DFT results

Ba₄AsS₃ (space group Pm3̄m, No. 221), +1.2% (111) biaxial strain
functional: vdW-DF-cx
density of states within about 0.2 eV of the Fermi level: 0.536 states/eV per atom

SiGe₂N₄ (space group P2₁/m, No. 11)
functional: PET-OMat-S (machine-learned potential)
volume: 12.0 Å³ per atom